| crystal | system | theory | remark | log₁₀ gas permeability in mol·m/(m²·s·Pa), that cell, dilute limit, 25 °C |
|---|---|---|---|---|
| densified amorphous SiO2 | one HF molecule, at one cell's bottleneck, in a ring of 10 Si and 10 O atoms, centred 1.87 Å from the nearest atom of the undisturbed glass, closest contact H to O 1.58 Å | transition-state theory on r2SCAN+rVV10 | not checked against measurements; the glass is a bond-switching model; may hold only below about 10^4 Pa; uncertain by an order of magnitude or more; a real film may be far more permeable | -27.9 |